* IrNbRu₃Cu₃ [P3m1]: vdW-DF-cx (remark: doubtful: it includes the strain energy of another functional's geometry) formation energy per atom 0.03 eV per atom
* Sn₃Y₄La₂O₂ [I4/mmm], (1 0 1) surface plane, film 9.1 angstroms in thickness: HSE06 hybrid DFT E_vac − E_CBM 2.58 eV
* ordered ZnIn₀.₅Al₁.₅O₄ [R3̄m]: r2SCAN meta-GGA a-axis length 5.784 Å, unit-cell parameter c 14.82 Å
* CeIrGe3 [I4mm], Si substituting for Ge (4-fold site), 1 in 15: DFT (PBEsol) a-axis length 4.360 Å, unit-cell parameter c 9.959 Å, average bond length at the dopant site (4 nearest neighbors) 2.499 Å, relative variation of the volume per atom -0.633 %